Compound, Symmetry, Case, Method, Remark, Result, lab value
magnesium metagermanate, "R32, no. 155", -, DFT-PBE, -, lowest ω_opt(Γ) (< 0 if imaginary) 201.3 cm⁻¹; one-third of the trace of the high-frequency dielectric tensor 3.867; zero-frequency electronic refractive index (directional average) 1.966; optical anisotropy Δn (n_e − n_o) 0.043, "MgGeO3 (phase not stated): refractive index = 1.741 (at 589 nm, least principal value)"
CuGaW₂O₈, "P2, no. 3", -3% biaxial strain in the (001) plane, DFT-PBE, -, atomic volume 10.7 Å³/atom, -
KAlRu₂O₆, "Imm2, no. 44", -0.5% biaxial strain in the (001) plane, r2SCAN+rVV10, "doubtful: the average over energy may be far from the value at the Fermi level itself, and can even change the other way", density of states within about 0.2 eV of the Fermi energy 0.583 states/eV per atom, -
RbV₂O₅, "Pmmn, no. 59", -, WC, -, computed band gap 0.38 eV, -
face-centered cubic iridium, -, -, DFT (LDA), -, density of states within about 0.2 eV of the Fermi energy 0.896 states/eV per atom; mean magnitude of the group velocity on the Fermi surface 8.074 10⁵ m/s, -
FeNiZnPb, "P4mm, no. 99", on the lattice of FeNiHgPb, DFT (LDA), -, magnetic moment 0.73 μ_B/atom, -
TaTiWMo, "Pmmn, no. 59", +1.5% uniaxial strain along [100], EAM (force field), -, atomic volume 16.8 Å³/atom, -
Ba2ZrTiO6, Fm-3m, -, DFT-PBE, -, isotropic Poisson ratio (VRH) 0.243; polycrystalline longitudinal sound velocity 6.880 km s⁻¹; transverse elastic wave velocity in the polycrystal 4.010 km s⁻¹; θ_D from the mean sound velocity 549.6 K, -
InB5N6, P-6m2, -, PBE+D3(BJ), doubtful, density of states within about 0.4 eV of the Fermi energy 0.077 states/eV per atom, -
HgInAlTe4, I-4, "+2.4% uniaxial strain along [110], other dimensions held", MACE-MPA-0 (machine-learned potential), -, strain energy E_s 2.802 meV atom⁻¹; σ_uniaxial (tensile > 0) 1.016 GPa, -
InGa₂BN₄, "P3m1, no. 156", at 8 GPa, DFT-r2SCAN, -, volumetric change -3.881 %, -
ordered Ge₀.₂₅Si₀.₇₅, "R3m, no. 160", -, SCAN, -, computed E_g (direct) 1.472 eV, -